Crystal  Space group  Case  Functional  Remark  Defect formation energy [eV]
Pt2Zn3Sn2  P6_3/mmc  neutral Zn self-interstitial (Zn_i), supercell size: 42 atoms, reference: pure elements  r²SCAN+SOC  doubtful: it includes the strain energy of another functional's geometry  1.39